compound  space group  system  theory  computed E_gap [eV]
Zr₃O  P6₃22  -0.5% (0001) biaxial strain  r2SCAN  0.00